Ni3Sn2Sb2 (C2/m), +2.25% shear strain between [010] and [100] by SevenNet-0 (machine-learned potential) => strain energy E_s 0.505 meV/atom, shear stress component 0.385 GPa
rock-salt caesium chloride (Fm3̄m, #225) by HSE06@PBE => calculated E_gap 6.27 eV; vs measured: CsCl (Pm-3m): band gap 8.1 eV
HfNbC₂ (P4/mmm, #123) by DFT (PBEsol) => c13 114.2 GPa, c33 640.4 GPa, c44 179.8 GPa, Hill-averaged Poisson ratio 0.209, v_L (polycrystal) 7.302 km/s, polycrystalline transverse sound velocity 4.431 km/s
anti-CdI2-type dititanium monoxide (P3̄m1, #164), +1.5% biaxial strain in the (0001) plane, other dimensions held by rev-vdW-DF2 => electronic DOS in a window of about ±0.2 eV centered on the Fermi energy 0.380 states/eV per atom
ordered Sn₀.₇₅Ge₀.₂₅O₂ (P2, #3) by DFT (PBE) => heat of formation -1.41 eV atom⁻¹
15R-carborundum (R3m, #160), +1% biaxial strain in the (0001) plane, other dimensions held by BLYP+D3(BJ) => calculated lowest direct bandgap 3.529 eV; vs measured: unstrained SiC (cubic, F-43m): smallest direct gap 6.0 eV (300 K)
LiNbO2 (P63/mmc) by mBJ => orientationally averaged effective hole mass (harmonic average) 0.785 m_0
Fe₂SbPSe₆, 2D sheet, on the lattice of Mn2SbPSe6 by DFT (PBEsol) => electronic DOS in a window of about ±0.2 eV centered on the Fermi energy 0.816 states/eV per atom, spin polarisation in the vicinity of the Fermi level -79.10 %, highest spin moment of any atom 0.830 μ_B
Sr₂HfTiO₆ (I4/m, #87) by DFT (PBEsol) => cell parameter a 5.610 Å, cell parameter along the c axis 8.067 Å, mass density 6.508 g cm⁻³, average distance from each atom to its closest neighbor 2.099 Å, minimum first-shell distance around O 1.961 Å, longest O bond length in the first coordination shell 2.068 Å
SnGeSi₂O₈ (C2, #5), -1% uniaxial strain along [100] by rigid-ion Morse (force field) => V/N 19.2 Å3/atom
rubidium chloride (Fm3̄m, #225), on the lattice of KCl by r2SCAN+D3(BJ) => calculated E_gap 6.16 eV; vs measured: unstrained RbCl (Fm-3m): band gap 8.3 eV
TiMoCo₆ (P6̄m2, #187), +1.2% biaxial strain in the (0001) plane by DFT-LDA => electronic DOS in a window of about ±0.2 eV centered on the Fermi energy 1.037 states/eV per atom
IrPtO4 (Cmmm), +2% uniaxial strain along [100] by DFT-LDA => electronic DOS in a window of about ±0.2 eV centered on the Fermi energy 0.730 states/eV per atom
tausonite (strontium titanium trioxide), -2.4% uniaxial strain along [111] by GW (G0W0@PBEsol) => calculated lowest direct bandgap 3.613 eV; vs measured: unstrained SrTiO3 (Pm-3m): smallest direct gap 3.74 eV (photoelectrolysis quantum efficiency)
TiVGeSi₃ (C2, #5), -1.2% uniaxial strain along [100] by DFT (PBE) => cell parameter a 4.702 Å, b-axis length 8.252 Å, cell parameter along the c axis 4.878 Å, mass density 5.117 g cm⁻³, average distance from each atom to its closest neighbor 2.525 Å, minimum first-shell distance around Ti 2.539 Å
PbSb₂Te₄, 2D sheet by DFT (PBEsol) => mean in-plane stiffness (2D Young's modulus) 76.56 N/m